Calculated properties

According to DFT-HSE06, Mg₂Sn₃O₈ (P6₃mc) has a theoretical band gap of 4.0 eV.

At the DFT-HSE06 level, PaOSeI (R3m) shows a theoretical band gap of 1.6 eV.

According to DFT-HSE06, V2TeSe3 (Pm) has a theoretical band gap of 0.0 eV.

According to DFT-HSE06, BaAg2Pa2O7 (Immm) has a theoretical band gap of 2.9 eV.